First-principles data

1. Ca6 O30 Si7 Sn5 (space group P-1): r2SCANh formation energy -2.82 eV per atom
2. Al2 Be1 Se4 (space group R3m): HSEsol calculated least direct gap 2.01 eV, density 4.31 g/cm³, energy above competing phases 83 meV/atom
3. RbF3 (space group R-3m): HSE06 calculated least direct gap 4.67 eV, density 2.37 g/cm³
4. Heusler Pd2MnSn: r2SCAN formation energy -0.53 eV per atom